Computed values

We ran r2SCAN on YB2C2 (P4/mbm) and found that its r2SCAN logarithmically averaged phonon energy ħω_log is 39.0 meV, its r2SCAN London penetration depth λ_L in the clean limit is 46 nm, its coherence length ξ of the defect-free superconductor calculated with the r2SCAN functional is 269 nm, its r2SCAN superconducting gap anisotropy on the Fermi surface is 32 % and its λ_ep⟨(ħω)²⟩ with the r²SCAN functional is 1462 meV².

We ran r2SCAN on ZrNb2C3 (P-3m1) and found that its r2SCAN logarithmically averaged phonon energy ħω_log is 25.0 meV, its r2SCAN London penetration depth λ_L in the clean limit is 60 nm, its coherence length ξ of the defect-free superconductor calculated with the r2SCAN functional is 35 nm, its r2SCAN superconducting gap anisotropy on the Fermi surface is 48 % and its λ_ep⟨(ħω)²⟩ with the r²SCAN functional is 1204 meV².